{"formula": "ZnBi2TiO6", "sg": "R3", "xc": "GGA-PBE", "heat of formation [eV/atom]": -1.8}